Simulation summary

LAK on r2SCAN geometries predicts that an O atom (bonded to 3 Ga; 3.15 Å from the defect) at an O vacancy (charge +2; the missing O was bonded to 1 In and 2 Ga; nearest metals In at 2.3 Å, Ga at 2.5 Å, Ga at 2.9 Å, Ga at 3.1 Å and Ga at 3.3 Å) in amorphous InGaO_x (In/Ga = 1/5) (remark: such values missed their lab check; a learned potential made the glass; includes a lasting rearrangement of the glass) has a NQCC C_Q for ¹⁷O of 5.61 MHz.

DFT (r2SCAN) predicts that an O atom (bonded to 2 Ga and 1 Zn; 2.97 Å from the defect) at an O vacancy with one H 3.4 Å away (charge -1; as H on metal; the missing O was bonded to 2 Ga and 2 Zn; the metals nearest to the vacant site are Zn at 1.3 Å, Zn at 1.6 Å, Ga at 2.3 Å, In at 2.8 Å and Ga at 3.2 Å) in amorphous InGaZnO<sub>4</sub> generated with a cooling rate of 3 K/ps (remark: such values missed their lab check; a learned potential made the glass; it may ionize in a larger cell; metals trap two of the electrons, and in HSE06 such forms are almost never as stable as charge +1) has a NQCC C_Q for ¹⁷O of 3.80 MHz and a η<sub>Q</sub> of 0.63.

DFT (r2SCAN) predicts that an O atom (bonded to 3 In and 1 Ga; 2.40 Å from the defect) at interstitial H (charge -1; as a hydroxyl; nearest metals In at 2.5 Å, In at 2.6 Å, In at 2.7 Å, Ga at 2.8 Å and Ga at 3.1 Å) in amorphous InGaO_x (In/Ga = 2/1) (remark: such values missed their lab check; a learned potential made the glass; metals trap two of the electrons, and in HSE06 such forms are almost never as stable as charge +1; includes a lasting rearrangement of the glass) has a NQCC C_Q for ¹⁷O of -2.32 MHz and a η<sub>Q</sub> of 0.52.

DFT (r2SCAN) predicts that an O atom (neighbours Ga at 1.93 Å (which has 4 O), Zn at 1.97 Å (4 O), Ga at 2.00 Å (4 O), In at 2.21 Å (5 O); 2.47 Å from the defect) at an O vacancy (charge +2; the missing O was bonded to 2 In, 1 Ga and 1 Zn; nearest metals Ga at 2.0 Å, In at 2.1 Å, Zn at 2.2 Å, In at 2.2 Å and In at 3.4 Å) in amorphous oxide with a metal composition of In:Ga:Zn = 3:2:1 (remark: such values missed their lab check; a learned potential made the glass) has a NQCC C_Q for ¹⁷O of 1.82 MHz and a η<sub>Q</sub> of 0.73.